{"formula": "gaseous As(OEt)2", "case": "name: diethoxoarsenic", "xc": "B2GP-PLYP-D3(BJ)//ωB97X-D3(BJ)", "remark": "not checked against measurements", "vertical ionization potential [eV]": 7.55, "adiabatic ionization energy [eV]": 6.67, "vertical EA [eV]": 0.56, "AEA [eV]": 0.91, "VDE (anion) [eV]": 1.15}
{"formula": "SiF₃(NHSiH₃) + NH₃ → SiH₃(NH₂) + SiF₃(NH₂) (in water)", "case": "undissociated molecules at 1 mol/L in pure water, no explicit solvent", "xc": "r2SCAN-D4/SMD//B3LYP-D4", "remark": "checked against only a few measurements", "ΔG_rxn at 25 °C [kJ mol⁻¹]": 0.3}
{"formula": "the aqueous cleavage of the Si-N bond of SiF3-NHSiH3 (a cluster model of silicon nitride) by F⁻ with NH4⁺", "case": "3 further explicit waters, etchant at 1 mol/L, its parts already together, associative path", "xc": "ωB97M-V/SMD//B3LYP-D4", "remark": "this method missed its lab check", "electronic energy change on forming the reactant complex from the isolated reactants [kJ mol⁻¹]": -35.2, "electronic energy ΔE of the first TS (formation of the silicon-fluorine bond) with the isolated reactants as zero [kJ mol⁻¹]": -34.9, "ΔEel (separated reactants → INT1 adduct) [kJ mol⁻¹]": -102.7, "electronic energy change from the separated reactants to the second transition state, in which a new Si–O bond is formed [kJ mol⁻¹]": -67.6, "electronic energy of the second reaction intermediate (adduct) measured from the reactants at infinite separation [kJ mol⁻¹]": -74.2, "third-step (H transfer) transition-state electronic energy relative to the reactants at infinite separation [kJ mol⁻¹]": -63.1}
{"formula": "surface reaction Mo(OH)Cl₃_ads → MoOCl₃_ads + H_ads on single-crystal Mo(110)", "xc": "RPBE//rev-vdW-DF2", "remark": "this method puts whole depositions too far uphill", "reaction energy E_rxn, non-interacting separate adsorbates [eV]": -0.61}